DFT results

crystal; symmetry; functional; vib. free energy (50 K) [meV atom⁻¹]; vib. free energy (100 K) [meV atom⁻¹]; vib. free energy (200 K) [meV atom⁻¹]; vib. free energy (298 K) [meV atom⁻¹]; vib. free energy (600 K) [meV atom⁻¹]; vib. free energy (1000 K) [meV atom⁻¹]
AlCdCuS3; Cm, No. 8; r²SCAN; 41; 37; 20; -7; -129; -350
AlKAs2O7; P-1, No. 2; r²SCAN; 77; 75; 66; 50; -33; -196
CuAgSe; Cmcm, No. 63; r²SCAN; 19; 10; -22; -66; -242; -537
Ba2LaSbO6; C2/m; r²SCAN; 51; 48; 33; 9; -102; -306
PbZrS3; Pnma; r²SCAN; 32; 27; 6; -25; -164; -407
ordered Cd0.5Zn0.5Se; I-42d, No. 122; r2SCAN+rVV10; 25; 19; -6; -41; -194; -457
NbTbO4; C2/c, No. 15; r²SCAN; 67; 66; 56; 39; -48; -219
AuSiF6; P-1, No. 2; r2SCAN+rVV10; 65; 62; 51; 32; -63; -244
CuYSeS; P3m1, No. 156; r²SCAN; 30; 25; 5; -26; -164; -407
ordered Mg0.8Zn0.2Se; R3m, No. 160; r2SCAN+rVV10; 34; 30; 11; -19; -151; -385
Al2MgTe3Se; P1, No. 1; r2SCAN+rVV10; 32; 27; 5; -27; -168; -413
YO4N; Pcca, No. 54; r2SCAN+rVV10; 94; 93; 84; 69; -9; -164
RhBr3; C2/m, No. 12; r2SCAN+rVV10; 28; 23; 1; -32; -177; -428
BaS3; P-421m, No. 113; r2SCAN+rVV10; 35; 31; 12; -18; -150; -384
MgAgAs-type PtErSb; -; r²SCAN; 21; 15; -10; -47; -205; -474
KCs2BP2; C2/m, No. 12; r2SCAN+rVV10; 35; 27; -1; -39; -197; -465